amorphous oxide of In and Zn in the atomic ratio 1:2, O atom (bonded to 1 In and 3 Zn; 2.81 Å from the defect) at an O vacancy holding two H (charge +2; as one H on metal and a hydroxyl; the missing O was bonded to 2 In and 1 Zn; nearest metals Zn at 1.9 Å, In at 2.0 Å, In at 2.0 Å, In at 3.2 Å and Zn at 3.9 Å) | r2SCAN meta-GGA (remark: such values missed their lab check; a learned potential made the glass; the sign means little, as η is near 1) | C_Q (e²qQ/h) of ¹⁷O: -2.40 MHz | asymmetry parameter η of the electric field gradient tensor: 0.90
ZrO2 (space group P42/nmc), Ni on Zr's site | DD-RSH-CAM (remark: a further charge may be stable; this method missed its lab check) | maximum stable charge state: 1 e
clean (100) surface of silicon with p(2×2) ordering of buckled dimers, C atom (bonded to H, 2 C and Pt; one of 2 alike) of intact adsorbed Pt(MeCp)Me3, surface coverage 0.85 nm⁻² | HSE06 ΔSCF on r²SCAN+rVV10 geometries (remark: its lab check passed, but had no case like this; partly dissociated, with a bond stretched by over 18%; at best metastable, as a reacted form is lower) | C 1s core-level binding energy (CLBE, from the surface's pre-adsorption vacuum level, aligned to one measured peak): 289.79 eV
β-Si3N4(0001) with respective NH2 and NH surface densities of 6.0 and 6.0 nm⁻², reaction N-H* + PO(OMe)3 → N-PO(OMe)2* + MeOH (first ligand exchange), simulation box cross-sectional area: 1.50 nm2 | rev-vdW-DF2//r²SCAN+rVV10 (remark: r2SCAN+rVV10 missed its lab check on barriers) | E(TS) − E(adsorbed reactants): 1.53 eV | transition state energy ETS referenced to the non-interacting reactants: 0.94 eV | ΔE‡_rev (adsorbed products → TS): 1.54 eV | effective activation barrier E_eff (maximum height of any state above any preceding state, desorption included): 1.53 eV